Compound	Symmetry	Theory	Plasma energy ħω_p [eV]	Root-mean-square Fermi velocity [×10⁵ m/s]	Resistivity–mean free path product (ρλ) [×10⁻¹⁶ Ω m²]	Minimum unscreened plasma frequency [eV]	Maximum plasma frequency [eV]	Resistivity–mean free path product along the best axis [×10⁻¹⁶ Ω m²]
Lu₁₃Ni₆In	#166	DFT (r2SCAN)	1.46	1.41	36.6	1.44	1.51	34.8
SrLaAgZn	#99	DFT (r2SCAN)	3.28	3.99	19.4	1.83	3.81	14.4
Hf₆PdGe₂	#189	DFT (r2SCAN)	3.47	3.55	15.3	2.08	5.24	7.03
MnRhCuAu	I-4m2	DFT (r2SCAN)	3.64	3.50	14.4	3.10	3.88	13.3
YV₆Ge₆	#191	DFT (r2SCAN)	2.36	3.45	31.6	1.34	2.73	24.2
Mg3Ag2Zn7	R-3m	DFT (r2SCAN)	5.34	9.37	17.4	4.93	6.06	14.0
La₃ScMg	#12	DFT (r2SCAN)	2.18	2.44	27.2	1.85	2.64	19.4
TiCuSn	#139	DFT (r2SCAN)	3.35	4.35	19.9	2.61	3.67	16.9
Y4NSeS2	P2/m	DFT (r2SCAN)	3.39	4.99	23.2	2.64	3.85	19.4
Y₂MgCo₂	#15	DFT (r2SCAN)	1.59	2.41	51.7	1.26	1.76	41.0
Zr₃Ir₂CuZnAl₂	#38	DFT (r2SCAN)	3.57	4.40	18.7	1.76	5.55	8.25
Ba₃Ga₅	#63	DFT (r2SCAN)	2.52	3.97	32.4	1.89	3.34	18.7